Simulation summary

r²SCAN run on InIr3S6 (Pc) finished: crystal density = 8.60 g/cm3, energy above the lowest-energy combination of other phases = 62 meV atom⁻¹, crystal binding energy relative to isolated atoms = 4.66 eV/atom
r2SCAN+U run on Cr2NF3 (Imm2) finished: net magnetic moment μ = 1.0 μ_B/atom
r2SCAN+rVV10 run on CsCuF4 (I4/mcm) finished: crystal density = 4.06 g/cm3, energy above the lowest-energy combination of other phases = 85 meV atom⁻¹, crystal binding energy relative to isolated atoms = 3.57 eV/atom
r²SCAN run on Rb2LiYP2 (P-4m2) finished: crystal density = 3.17 g/cm3, energy above the lowest-energy combination of other phases = -3 meV atom⁻¹, crystal binding energy relative to isolated atoms = 3.27 eV/atom
r²SCAN run on Bi2SiO5 (P-1) finished: average volume per atom = 15 Å^3/atom
r2SCAN+rVV10 run on K4TiMn2Sb4 (I-42m) finished: largest altermagnetic band splitting = 0.81 eV, mean altermagnetic band splitting = 0.253 eV, E(lowest non-altermagnetic order) − E(lowest altermagnetic order) = 0.6 meV per magnetic atom
r2SCAN+U run on Mn2TiVO6 (P1) finished: max. atomic moment = 4.11 μ_B, saturation magnetization = 0.00 T, min(E_non-FM) − E_FM = -15 meV per magnetic atom
HSE run on RaPa2O6 (P4/mmm) finished: theoretical lowest direct bandgap = 4.93 eV
r²SCAN run on CsAgCuF5 (C2/c) finished: transport spin polarization for the optimal current direction = 99 %, largest altermagnetic band splitting = 0.44 eV, mean altermagnetic band splitting = 0.108 eV, E(lowest non-altermagnetic order) − E(lowest altermagnetic order) = 0.0 meV per magnetic atom
HSE run on NaScF4 (I41/amd) finished: theoretical lowest direct bandgap = 8.01 eV
HSE run on Rb2PtHg (Fm-3m) finished: theoretical lowest direct bandgap = 0.71 eV
GGA-PBE run on NpRh4As3 (P4/mmm) finished: crystal density = 10.52 g/cm3, energy above the lowest-energy combination of other phases = 17 meV atom⁻¹, crystal binding energy relative to isolated atoms = 5.12 eV/atom, density of states at the Fermi level = 0.86 per eV per atom